{"compound": "CH* → C* + H* on Rh(211)", "method": "rev-vdW-DF2", "TS C···H distance (bond cleavage) [Å]": 1.37, "ν‡ (magnitude of the imaginary frequency, fixed slab) [cm^-1]": 504, "q_Bader(ads) at the TS [e]": -0.49, "ZPE(TS) − ZPE(reactant state) [eV]": -0.14}
{"compound": "the reaction CH3C(CH2)C(CH3)CHO* → CH3C(CH)C(CH3)CHO* + H* on Ru(10-15)", "method": "rev-vdW-DF2", "TS C···H distance (bond cleavage) [Å]": 1.66, "ν‡ (magnitude of the imaginary frequency, fixed slab) [cm^-1]": 926, "q_Bader(ads) at the TS [e]": -0.70, "ZPE(TS) − ZPE(reactant state) [eV]": -0.16}
{"compound": "conversion of surface-bound cyclo[C(C)CHCHCHCH] to cyclo[C(C)CCHCHCH] by O adatoms, with OH* as co-product, on Ir(211)", "method": "rev-vdW-DF2", "remark": "the barrier may be too low, as DFT didn't follow the whole path", "TS C···H distance (bond cleavage) [Å]": 1.52, "hydrogen-oxygen distance in the activated complex (bond being formed) [Å]": 1.13, "ν‡ (magnitude of the imaginary frequency, fixed slab) [cm^-1]": 709, "q_Bader(ads) at the TS [e]": -0.99, "ZPE(TS) − ZPE(reactant state) [eV]": -0.14}
{"compound": "the reaction cyclo[C(CH2CH3)CH2CH2CH2CH2]* → cyclo[C(CH2CH3)CH2CH2CH2CH]* + H* on Mo(110)", "method": "rev-vdW-DF2", "TS C···H distance (bond cleavage) [Å]": 1.53, "ν‡ (magnitude of the imaginary frequency, fixed slab) [cm^-1]": 782, "q_Bader(ads) at the TS [e]": -0.57, "ZPE(TS) − ZPE(reactant state) [eV]": -0.12}